Calculations on hexagonal La$_{2}$O$_{3}$ (0001) (thickness t = 18.5 Å) with MACE-MPA-0 (machine-learned potential) yield a surface energy of 0.66 J/m2.